We ran HSE06 on LiSrZnF$_{6}$ [P312] (+1.5% (0001) biaxial strain, out-of-plane dimension fixed) and found that its frequency of the lowest Γ-point optical mode (negative values denote imaginary frequencies) is -372.1 1/cm.

We ran r²SCAN on WPd2Ag [P4/mmm] (+1.5% biaxial strain in the (001) plane, other dimensions held) and found that its frequency of the lowest Γ-point optical mode (negative values denote imaginary frequencies) is 82.62 1/cm.

When ScCu3Al2O6 [P-3m1] is calculated with GGA-PBEsol, the frequency of the lowest Γ-point optical mode (negative values denote imaginary frequencies) is 46.70 1/cm, the ⟨ε$_{∞}$⟩ is 5.922, the orientationally averaged refractive index in the long-wavelength limit is 2.433 and the refractive index difference n$_{e}$ − n$_{o}$ is -0.290.

When orthorhombic MoB ((001) in-plane biaxial strain of -0.8%) is calculated with HSE06, the frequency of the lowest Γ-point optical mode (negative values denote imaginary frequencies) is 216.6 1/cm.

We ran r2SCAN+D3(BJ) on ZrSiO$_{4}$ [I4$_{1}$/amd] ((110) in-plane biaxial strain of +1.5%) and found that its frequency of the lowest Γ-point optical mode (negative values denote imaginary frequencies) is 141.6 1/cm, its ⟨ε$_{∞}$⟩ is 3.898 and its orientationally averaged refractive index in the long-wavelength limit is 1.974. Experiment gives unstrained ZrSiO4 (zircon, I41/amd) an electronic permittivity of 3.84 (above 10^12 Hz) and a refractive index of 1.92 (visible light).

When Al3Y [Pm-3m] (on the lattice of Mg3Y) is calculated with rev-vdW-DF2, the frequency of the lowest Γ-point optical mode (negative values denote imaginary frequencies) is 69.19 1/cm.

We ran r²SCAN on Pd$_{5}$Sn [R32] and found that its frequency of the lowest Γ-point optical mode (negative values denote imaginary frequencies) is 68.74 1/cm.

When NaScPb$_{2}$O$_{6}$ [R3] ((10$\bar{1}$0) in-plane biaxial strain of +0.5%) is calculated with GGA-PBEsol, the frequency of the lowest Γ-point optical mode (negative values denote imaginary frequencies) is 118.8 1/cm.

We ran GGA-PBEsol on Hf$_{4}$NiGe [I422] and found that its frequency of the lowest Γ-point optical mode (negative values denote imaginary frequencies) is 49.43 1/cm.

When Pd$_{3}$CuNi$_{2}$In$_{6}$ [R$\bar{3}$] (in the Pd$_{3}$CuAu$_{2}$In$_{6}$ lattice) is calculated with r²SCAN, the frequency of the lowest Γ-point optical mode (negative values denote imaginary frequencies) is 55.02 1/cm.

We ran r2SCAN+D3(BJ) on Zr3S5Se [R3] and found that its frequency of the lowest Γ-point optical mode (negative values denote imaginary frequencies) is 65.60 1/cm.

When hawleyite (CdS) ((110) in-plane biaxial strain of +0.5%) is calculated with GGA-PBEsol, the frequency of the lowest Γ-point optical mode (negative values denote imaginary frequencies) is 232.1 1/cm, the lattice thermal conductivity at 300 K, averaged over x, y and z is 15.70 W m-1 K-1 and the mean phonon thermal conductivity κ$_{ph}$ at 300 K, excluding phonon-isotope scattering is 16.57 W m-1 K-1. In the lab, unstrained CdS (P63mc) shows a thermal conductivity of 0.2 W/(cm K), or 20 W/(m K) (300 K).

When Ti$_{4}$Cr [I4/m] ((001) in-plane biaxial strain of +3%) is calculated with HSE12s, the frequency of the lowest Γ-point optical mode (negative values denote imaginary frequencies) is 122.2 1/cm.

When CaZn [Cmcm] is calculated with r²SCAN, the frequency of the lowest Γ-point optical mode (negative values denote imaginary frequencies) is 110.6 1/cm.

We ran GGA-PBEsol on HfCu4Al3 [P4/mmm] and found that its frequency of the lowest Γ-point optical mode (negative values denote imaginary frequencies) is 73.75 1/cm.

We ran PET-OMat-S (machine-learned potential) on MnPd$_{2}$In [Fm$\bar{3}$m] (at 10 gigapascals) and found that its frequency of the lowest Γ-point optical mode (negative values denote imaginary frequencies) is 129.8 1/cm.